Simulation summary

According to DFT (PBEsol), ordered Al0.5Ga0.5As (space group No. 115) ((001)-plane biaxial strain: +1.6%, cell clamped out of plane) has a nearest-neighbor distance averaged over all atoms of 2.482 Å, a shortest Ga–neighbor distance in the first coordination shell of 2.480 Å and a largest Ga–ligand distance in the first coordination shell of 2.483 Å.